At the PET-OMAD-S (machine-learned potential) level, ordered PbTe0.25S0.75 [Pm-3m] (remark: doubtful: the cell and its end members may not have kept one structure) shows a PbS–PbTe mixing energy (Fm-3m endmembers as reference) of 67.11 meV/atom. According to B3LYP, Pb2TeS [P4/mmm] (remark: doubtful: it includes the strain energy of another functional's geometry) has a PbS–PbTe mixing energy (Fm-3m endmembers as reference) of 80.95 meV/atom. At the DFT-PBE level, ordered PbTe0.75S0.25 [Pm-3m] (remark: doubtful: the cell and its end members may not have kept one structure) shows a PbS–PbTe mixing energy (Fm-3m endmembers as reference) of 56.53 meV/atom.